Calculated properties

compound & symmetry & functional & width of hyperbolic range [eV] & mean interband ε2 from 800 to 2500 nm \\
\hline
Pd$_6$MgAs$_4$ & P$\bar{6}$m2, No. 187 & r2SCAN & 0.00 & 48 \\
SnAg$_5$Sr$_6$ & Cmmm, No. 65 & r2SCAN & 0.00 & 30 \\
Y3Sn7 & Cmmm & r2SCAN & 0.00 & 57 \\
La3RhZn & C2/m & r2SCAN & 0.00 & 47 \\